Simulation summary

Formula & Symmetry & Method & Result \\
\hline
manganese disulphide & Fd$\bar{3}$m & r2SCAN meta-GGA & occupation n_3d per Mn atom 5.2; mean energy of the filled manganese 3d states measured from the Fermi level -3.75 eV; occupation n_3p per S atom 4.6; mean energy of the filled sulfur 3p states measured from the Fermi level -3.31 eV \\
C$_{5}$H$_{8}$O$_{3}$ & C2/c & r2SCAN+rVV10 & hole mass along an axis tilted 6° from [10$\bar{1}$] 2.8 mₑ; hole effective mass along the b axis 3.8 mₑ; effective mass of holes at 23° to the ab-plane normal 8.0 mₑ \\